Computed values

crystal, symmetry, case, method, result, experiment
Zn2Ge3O8, P-3, -, r2SCAN meta-GGA, ρ 6.28 g/cm³; energy above the convex hull of competing phases 40 meV per atom; cohesive energy (E_coh) 4.61 eV/atom, "Zn2Ge3O8 (ordered spinel, P4332): density = 5.72 g/cm³ (X-ray density)"
NbNiB, Cmcm, "(131) slab, nonmagnetic calculation", r2SCAN meta-GGA, specific surface energy 2.86 J m-2, -